Formula  Space group  Functional  Result
CuSc2SbO6  R3  DFT (r2SCAN)  C15 1.2 GPa
triclinic Ba1 O3 V1  P1, #1  r²SCAN+U  C45 0.3 GPa; C46 -0.7 GPa; C56 2.5 GPa
tetragonal Mn1 Ni5 Zn2  I4/mmm, #139  DFT (r2SCAN)  C11 240 GPa; C12 121 GPa; C13 158 GPa; C33 218 GPa; C44 128 GPa; C66 106 GPa
orthorhombic La6 Mg5 Sn1  Cmmm, #65  DFT (r2SCAN)  C11 77.6 GPa; C12 4.2 GPa; C13 31.7 GPa; C22 75.7 GPa; C23 30.9 GPa; C33 47.9 GPa
tetragonal Au2 Ni1 Zn1  P4/mmm, #123  DFT (r2SCAN)  C11 218 GPa; C12 125 GPa; C13 145 GPa; C33 190 GPa; C44 75.7 GPa; C66 34.8 GPa
monoclinic La1 Se4 Sr2 Y1  P2/m, #10  r²SCAN+rVV10  C44 54.3 GPa; C55 53.9 GPa; C66 39.5 GPa; C15 -22.0 GPa; C25 22.3 GPa; C35 0.0 GPa
triclinic C24H18CuN8O2  P-1, #2  r²SCAN+rVV10  C24 3.5 GPa; C25 0.2 GPa; C26 0.3 GPa; C34 13.7 GPa; C35 -3.2 GPa; C36 -2.5 GPa
trigonal Ba3 O9 Sn2 Y1  P-3m1, #164  DFT (r2SCAN)  C11 232 GPa; C12 85.4 GPa; C13 95.1 GPa; C33 222 GPa; C44 84.2 GPa; C14 -13.0 GPa
monoclinic Fe3 Pt4 V2  C2/m, #12  DFT (r2SCAN)  C46 9.0 GPa
VO(AsO4)  Cc  DFT (r2SCAN)  C11 194 GPa; C12 49.2 GPa; C13 49.1 GPa; C22 67.6 GPa; C23 17.7 GPa; C33 85.5 GPa
antiperovskite Sc3AlN  -  DFT (r2SCAN)  C11 240 GPa; C12 53.9 GPa; C44 94.1 GPa
triclinic C16H4F10N4  P-1, #2  r²SCAN+rVV10  C24 -0.9 GPa; C25 -0.7 GPa; C26 -10.8 GPa; C34 -2.0 GPa; C35 -6.1 GPa; C36 2.3 GPa
orthorhombic B4 Gd1 Re1  Pbam, #55  DFT (r2SCAN)  C11 510 GPa; C12 95.1 GPa; C13 104 GPa; C22 510 GPa; C23 110 GPa; C33 469 GPa
rhombohedral Cu6 F12 Rh1  R-3, #148  DFT (r2SCAN)  C11 141 GPa; C12 92.5 GPa; C13 59.8 GPa; C33 76.0 GPa; C44 21.3 GPa; C14 -3.5 GPa
triclinic B2 Mo1 O9 Pr2  P-1, #2  DFT (r2SCAN)  C11 134 GPa; C12 60.7 GPa; C13 54.1 GPa; C22 210 GPa; C23 59.2 GPa; C33 134 GPa
hexagonal Cu2 Pd3 Sr1  P6/mmm, #191  DFT (r2SCAN)  C11 170 GPa; C12 75.0 GPa; C13 81.5 GPa; C33 211 GPa; C44 50.2 GPa